Compound  Space group  Case  Functional  Remark  Result
the reaction Ir(cyclo[CCH2CH2CHCHCH2CH2CH])(MeCp)* → Ir(MeCp)* + cyclo[CCH2CH2CHCHCH2CH2CH]* on Ir(111) precovered with 5.0 O per nm²  -  1.61 nm² cell  optB88-vdW//rev-vdW-DF2  the same calculation in rev-vdW-DF2 missed its lab check on clean surfaces' barriers; only an estimate, as no saddle converged  activation barrier from the adsorbed reactant 2.04 eV; reverse activation barrier from the separately adsorbed products 2.28 eV
interstitial B at the Σ3 (111)[1-10] symmetric tilt grain boundary in NiAl with the CsCl structure  -  0.57 nm² per solute atom  DFT-r2SCAN  not checked against measurements  segregation energy from an interstitial site in bulk NiAl (negative if bound) (most stable site) -1.51 eV
Ti–Cd pair (neutral atoms, isolated)  -  state: lowest found, ratio: interaction energy / unscreened nuclear repulsion energy  scalar-relativistic r2SCAN  not checked against measurements; r2SCAN's free Ti atom has a configuration that isn't the lowest in CCSD(T)  screening function (1 Å apart) 0.00909; screening function (1.1 Å apart) 0.00661; screening function (1.2 Å apart) 0.00484; screening function (1.3 Å apart) 0.00355; screening function (1.4 Å apart) 0.00262; screening function (1.5 Å apart) 0.00192
Lu6Ni2Sn  Immm  r2SCAN structure, axes a < b < c  HSE06 + Boltzmann transport with a constant relaxation time  the same calculation in r2SCAN missed its lab check on Hall coefficients for a constant mean free path  ordinary weak-field Hall coefficient at 295 K (negative if electron-like) (field along a) -22.6 ×10⁻¹⁰ m³/C; ordinary weak-field Hall coefficient at 295 K (negative if electron-like) (field along b) -4.41 ×10⁻¹⁰ m³/C; ordinary weak-field Hall coefficient at 295 K (negative if electron-like) (field along c) -7.28 ×10⁻¹⁰ m³/C; ordinary weak-field Hall coefficient at 295 K (negative if electron-like) (averaged over directions) -11.4 ×10⁻¹⁰ m³/C
the gas-phase reaction CH3CH2OH + Si(NH2)(OSiH3)3 → NH3 + Si(OSiH3)3(OCH2CH3)  -  second reactant: a molecular model of an amino group on oxide; surface modeled: silicon oxynitride  ωB97X-D3(BJ)  -  H-N distance (new bond in the first product) 1.01 Å; H-N Mayer bond order (new bond in the first product) 1.00; Si-O distance (new bond in the second product) 1.63 Å; Si-O Mayer bond order (new bond in the second product) 1.22; Hirshfeld charge on the Si at the reaction site in the second product 0.60 e
substitutional N on the O site in amorphous In-Zn-O (In:Zn = 1:1)  -  charge -1, as a nitride ion, with N bonded to Zn at 1.92 Å, Zn at 1.95 Å, Zn at 2.00 Å, In at 2.09 Å  DFT-r2SCAN  a learned potential made the glass  highest harmonic wavenumber of the defect's atoms, with the host held 614 cm-1; Bader charge of that N -1.47 e
the aqueous equilibrium [Mn(H2O)6]²⁺ + C6H4O2²⁻ ⇌ [Mn(C6H4O2)(H2O)4] + 2 H2O  -  ligand, in any protonation state: catecholate  r2SCAN-D4/SMD//B3LYP-D4 with no outer waters  the same calculation in ωB97M-V/SMD missed its lab check; the method's mean absolute error on like measurements is 8.8 log units  log10 of the binding constant at 25 °C 22.5
amorphous multicomponent oxide with In, Ga and Zn cations in a mole ratio of 1:3:2  -  O atom (bonded to 2 Ga and 1 Zn; 2.78 Å from the defect) at an O vacancy (charge 0; the missing O was bonded to 3 Ga; nearest metals Ga at 1.4 Å, Ga at 1.6 Å, Ga at 3.3 Å, Zn at 3.3 Å and Zn at 3.3 Å)  LAK on r2SCAN geometries  such values missed their lab check; a learned potential made the glass; the sign means little, as η is near 1  quadrupole coupling C_Q of ¹⁷O 4.41 MHz